crystal & space group & functional & formation energy [eV per atom] \\
\hline
Ga7BN8 & Pm & r²SCAN & -0.64 \\